Computed values

Compound  Symmetry  Method  Remark  ΔE_mix vs. P3̄1m SrRu₂O₆ and P3̄1m SrFe₂O₆ [meV/atom]
SrFeRuO6  P312  AM05  doubtful: it includes the strain energy of another functional's geometry  26.11